First-principles data

r2SCAN gives BaSc3(BO3)4 (R32) an elastic stiffness constant C11 of 260 GPa, an elastic stiffness constant C12 of 124 GPa, an elastic stiffness constant C13 of 96.1 GPa, an elastic stiffness constant C33 of 134 GPa, an elastic stiffness constant C44 of 46.7 GPa and an elastic stiffness constant C14 of 24.3 GPa.
r2SCAN gives cubic MgTiPd2 (Fm-3m, No. 225) an elastic stiffness constant C11 of 172 GPa, an elastic stiffness constant C12 of 122 GPa and an elastic stiffness constant C44 of 61.0 GPa.
r2SCAN gives Sr3CaPd (Cm) an elastic stiffness constant C46 of -2.4 GPa.
r2SCAN+rVV10 predicts that monoclinic Y4PtPTe2 (P2/m, No. 10) has an elastic stiffness constant C46 of 17.4 GPa.
r2SCAN gives monoclinic TbMoO4Cl (C2/m, No. 12) an elastic stiffness constant C44 of 15.0 GPa, an elastic stiffness constant C55 of 35.9 GPa, an elastic stiffness constant C66 of 6.0 GPa, an elastic stiffness constant C15 of 9.6 GPa, an elastic stiffness constant C25 of -4.1 GPa and an elastic stiffness constant C35 of -5.0 GPa.
r2SCAN predicts that hexagonal AlHf3N2 (P6_3/mmc, No. 194) has an elastic stiffness constant C11 of 386 GPa, an elastic stiffness constant C12 of 94.7 GPa, an elastic stiffness constant C13 of 112 GPa, an elastic stiffness constant C33 of 327 GPa and an elastic stiffness constant C44 of 149 GPa.
r2SCAN gives tetragonal Ta5RhIr4 (P4/mmm, No. 123) an elastic stiffness constant C11 of 459 GPa, an elastic stiffness constant C12 of 175 GPa, an elastic stiffness constant C13 of 210 GPa, an elastic stiffness constant C33 of 484 GPa, an elastic stiffness constant C44 of 135 GPa and an elastic stiffness constant C66 of 50.7 GPa.
r2SCAN gives triclinic Ge7Si25 (P1, No. 1) an elastic stiffness constant C11 of 188 GPa, an elastic stiffness constant C12 of 38.8 GPa, an elastic stiffness constant C13 of 48.1 GPa, an elastic stiffness constant C22 of 197 GPa, an elastic stiffness constant C23 of 38.7 GPa and an elastic stiffness constant C33 of 188 GPa.